Calculations on Cu2 F6 Zn1 in #58 with r2SCAN+U yield a mean Bader charge on copper atoms of 1.45 e, a mean Bader charge on zinc atoms of 1.53 e and a mean Bader charge on fluorine atoms of -0.74 e.
Calculations on 2H-BaMnO3 in #194 with r2SCAN+U yield a mean Bader charge on barium atoms of 1.65 e, a mean Bader charge on manganese atoms of 1.90 e and a mean Bader charge on oxygen atoms of -1.18 e.
Calculations on FrGa3I8 in C2/m with r2SCAN+rVV10 yield a mean Bader charge on francium atoms of 0.86 e, a mean Bader charge on gallium atoms of 0.90 e and a mean Bader charge on iodine atoms of -0.45 e.
With r²SCAN, we obtain for Al1 Ge1 V1 in #153 a mean Bader charge on vanadium atoms of 0.55 e, a mean Bader charge on aluminum atoms of 0.86 e and a mean Bader charge on germanium atoms of -1.41 e.
Calculations on Cl6 Cs1 Er1 Mn1 in #149 with r2SCAN+U+rVV10 yield a mean Bader charge on cesium atoms of 0.90 e, a mean Bader charge on erbium atoms of 2.13 e, a mean Bader charge on manganese atoms of 1.46 e and a mean Bader charge on chlorine atoms of -0.75 e.
With r²SCAN, we obtain for Ir3 La2 P4 V1 in #115 a mean Bader charge on lanthanum atoms of 1.59 e, a mean Bader charge on vanadium atoms of 1.03 e, a mean Bader charge on iridium atoms of -0.73 e and a mean Bader charge on phosphorus atoms of -0.50 e.
With r²SCAN, we obtain for N2 O2 Si2 Yb1 in #1 a mean Bader charge on ytterbium atoms of 1.65 e, a mean Bader charge on silicon atoms of 3.23 e, a mean Bader charge on oxygen atoms of -1.63 e and a mean Bader charge on nitrogen atoms of -2.43 e.
With r²SCAN, we obtain for Ca2ZnWN4 in Pmn21 a mean Bader charge on calcium atoms of 1.49 e, a mean Bader charge on zinc atoms of 1.11 e, a mean Bader charge on tungsten atoms of 2.40 e and a mean Bader charge on nitrogen atoms of -1.63 e.
With r²SCAN, we obtain for Sc2Ga5Al in Pbam a mean Bader charge on scandium atoms of 1.38 e, a mean Bader charge on gallium atoms of -0.61 e and a mean Bader charge on aluminum atoms of 0.32 e.
With r2SCAN+rVV10, we obtain for C6H7NO6S2 in #2 a mean Bader charge on carbon atoms of -0.06 e, a mean Bader charge on hydrogen atoms of 0.34 e, a mean Bader charge on oxygen atoms of -1.23 e, a mean Bader charge on nitrogen atoms of -0.61 e and a mean Bader charge on sulfur atoms of 2.96 e.
With r2SCAN+U, we obtain for Bi1 Fe2 In1 O6 in #146 a mean Bader charge on bismuth atoms of 1.98 e, a mean Bader charge on iron atoms of 1.89 e, a mean Bader charge on indium atoms of 1.95 e and a mean Bader charge on oxygen atoms of -1.29 e.
Calculations on Al1 Cl4 H1 in #15 with r2SCAN+rVV10 yield a mean Bader charge on aluminum atoms of 2.47 e, a mean Bader charge on hydrogen atoms of 0.43 e and a mean Bader charge on chlorine atoms of -0.73 e.
With r2SCAN+rVV10, we obtain for Ag2 Ge1 S2 Te1 in #44 a mean Bader charge on silver atoms of 0.38 e, a mean Bader charge on germanium atoms of 0.98 e, a mean Bader charge on tellurium atoms of -0.23 e and a mean Bader charge on sulfur atoms of -0.76 e.
With r2SCAN+rVV10, we obtain for Th3P4-type Th3Sb4 a mean Bader charge on thorium atoms of 1.76 e and a mean Bader charge on antimony atoms of -1.32 e.
Calculations on Ag1 Ir1 O6 Pb2 in #146 with r²SCAN yield a mean Bader charge on silver atoms of 0.76 e, a mean Bader charge on lead atoms of 1.65 e, a mean Bader charge on iridium atoms of 2.07 e and a mean Bader charge on oxygen atoms of -1.02 e.
With r2SCAN+rVV10, we obtain for Bi2 Se4 Sr1 in #63 a mean Bader charge on strontium atoms of 1.53 e, a mean Bader charge on bismuth atoms of 1.20 e and a mean Bader charge on selenium atoms of -0.98 e.